Crystal & Space group & Theory & Result \\
\hline
NiRh$_2$Pt & P4mm, #99 & r2SCAN meta-GGA & E$_{form}$ -0.02 eV/atom \\
NaVO$_2$F$_2$ & P2$_1$, #4 & r2SCAN meta-GGA & Pugh's ratio B/G 2.22; speed of longitudinal sound waves 5.02 km/s; shear sound velocity 2.66 km/s; average speed of sound 2.98 km/s; Debye temperature 380 K; amorphous limit of the lattice thermal conductivity 1.1 W m-1 K-1 \\